## diamond cubic elemental silicon in Fd3̄m, substitutional N paired with substitutional C, charge -1, C3v symmetry, local vibrational mode: the 2nd highest of 2, 2-fold degenerate
r2SCAN meta-GGA results
vibrational frequency in the harmonic approximation: 683 1/cm
harmonic wavenumber for a supercell of 64 lattice sites with single-k-point sampling: 672 1/cm
harmonic frequency ω with nitrogen-15 substituted for the defect's nitrogen-14 atom: 665 1/cm

## OH-terminated α-cristobalite SiO₂(101) with 4.9 single Si-OH groups per nm², gain peak (mostly the antisymmetric deformation of CH3 bonded to C) in the infrared difference spectrum (after less before, reacting groups only, field normal to the surface, 20 cm-1 line width) of the step O-H* + Si(nPr)(OMe)3 → O-Si(nPr)(OMe)2* + MeOH, computational cell 1.6 nm² in area
r²SCAN+rVV10 results
remark: such values missed their lab check in r2SCAN+rVV10; the product may have lower forms
vibrational frequency in the harmonic approximation: 1489 1/cm

## β-Si3N4(0001) with 6.0 NH2 and 6.0 NH per nm², loss peak (mostly the N-H stretch of hydrogen-bonded NH2 bonded to two Si; the lower in wavenumber of 2 such) in the infrared difference spectrum (after less before, reacting groups only, field normal to the surface, 20 cm-1 line width) of the step N-MoCl4* + NH3 → N-MoCl3(NH2)* + HCl (earlier: MoCl5 binds at N-H and loses Cl as HCl; one surface proton had also moved), 1.5 nm² cell
r²SCAN+rVV10 results
remark: such values missed their lab check in r2SCAN+rVV10; the product may have lower forms
vibrational frequency in the harmonic approximation: 2914 1/cm